Simulation summary

## NiTeI (#131)
r2SCAN results
volume: 26.9 Å³/atom